crystal	space group	measured	method	bulk modulus K [GPa]
NiTeO3	Pnma, no. 62	-	r2SCAN+U	114
Cs3SI	P4/nmm, no. 129	-	DFT (r2SCAN)	13
ScFeZn7O10	Pm, no. 6	-	r2SCAN+U	155
Mn3Li8Si4O15	Cm, no. 8	-	r2SCAN+U	80
Mo2Ni2Cl11	P-1, no. 2	-	r2SCAN+U+rVV10	14
UCr2O6	P4_2/mnm, no. 136	-	r2SCAN+U	198
2H-CuFeO2	P63/mmc	CuFeO2 (delafossite): bulk modulus = 156 GPa (powder, 3rd-order Birch-Murnaghan fit to 10 GPa, high-pressure XRD)	r2SCAN+U	159
Nb5Fe4Pd	C2/m	-	DFT (r2SCAN)	179
IrRh2BiO6	Cmmm, no. 65	-	DFT (r2SCAN)	216
Ca2Nd2Cu3O8	I4/mmm	-	DFT (r2SCAN)	146
WZ InP	-	InP (zincblende, F-43m): bulk modulus = 72.3 GPa	r2SCAN+rVV10	70
MnFeB	C2/m	-	DFT (r2SCAN)	181
Cr2GeC MAX phase	P6_3/mmc, no. 194	bulk modulus = 165 GPa (sound velocities)	DFT (PBEsol)	207
Li3Sb	Fm-3m	-	DFT (r2SCAN)	34
AgBI4	I-4	-	DFT (r2SCAN)	11
Fe5NaO8	P4_332, no. 212	-	r2SCAN+U	179